Computed values

F_i in a supercell of amorphous HfO2 between TiN(001) electrode slabs, 2.2 Å inside the electrode from interface 1, 8.6×10¹³ per cm² by DFT (PBEsol) (remark: one site in one model; the defect moves or rebonds away from this site; only metastable here; not checked against measurements) -> formation energy at the electrode's Fermi level (against F2 molecules) 1.50 eV